Computed values

Pd5HgSb [P4/mmm], (211) surface by r2SCAN -> work function 4.6 eV
Cu1 Pd1 Sr1 [Imma], (121) facet by r2SCAN -> work function 2.6 eV
LaPdCd2 [Cmcm], (010) surface by r2SCAN -> work function 3.0 eV
CuSb [P63/mmc], (11-22) surface by PBEsol -> work function 4.5 eV